Calculated properties

monoclinic Cs4P2Se9 (C2/c) / r2SCAN+rVV10 / ΔHf -0.84 eV atom⁻¹
Mg14ZnIn (P4/mmm) / DFT (r2SCAN) / ΔHf -0.01 eV atom⁻¹
orthorhombic Cu8AuZn4 (Pmm2) / DFT (r2SCAN) / ΔHf -0.03 eV atom⁻¹
trigonal MgCrPuO6 (P-31c) / r2SCAN+U / ΔHf -2.42 eV atom⁻¹
triclinic C20H22MnN12O4 (P-1) / r2SCAN+rVV10 / ΔHf -0.18 eV atom⁻¹
hexagonal Sr5V3O12Cl (strontium chlorovanadate) (P63/m) / DFT (r2SCAN) / ΔHf -3.14 eV atom⁻¹
tetragonal ordered CoGa0.2Al0.8 (P4/mmm) / DFT (r2SCAN) / ΔHf -0.47 eV atom⁻¹
rhombohedral BaMg2In4Ga (R-3m) / DFT (r2SCAN) / ΔHf -0.23 eV atom⁻¹
triclinic FePuF6 (P-1) / r2SCAN+U / ΔHf -3.35 eV atom⁻¹
hexagonal BaPdCu (P-6m2) / DFT (r2SCAN) / ΔHf -0.33 eV atom⁻¹
tetragonal ScPt5Si (P4/mmm) / DFT (r2SCAN) / ΔHf -1.02 eV atom⁻¹
tetragonal LaY3Cu4 (P4/mmm) / DFT (r2SCAN) / ΔHf -0.18 eV atom⁻¹
C16H24N6O10 (P-1) / r2SCAN+rVV10 / ΔHf -0.39 eV atom⁻¹
monoclinic Na3Pd3RhO8 (C2/m) / DFT (r2SCAN) / ΔHf -0.99 eV atom⁻¹
rhombohedral K2Zr3OF12 (R-3m) / DFT (r2SCAN) / ΔHf -3.89 eV atom⁻¹
tetragonal NbNiRhCu (I-4m2) / DFT (r2SCAN) / ΔHf -0.31 eV atom⁻¹